DFT results

Q: What does harmonic transition-state theory on r2SCAN+rVV10//rev-vdW-DF2 give for the reaction Mo((CH3)3CN)2(N(CH3)2)2* → Mo((CH3)3CN)2(N(CH3)2)* + N(CH3)2* on Mo(110) precovered with 3.4 C2H5 per nm² (1.75 nm² cell) (remark: the same calculation in rev-vdW-DF2 missed its lab check on clean surfaces' barriers; the barrier may be too high, as the path starts above the reactants' lowest state; may be too fast, as any rise to the separated fragments isn't counted)?
A: The log10 of the reactive sticking coefficient at 300 °C, neglecting site blocking by the layer is 0.0.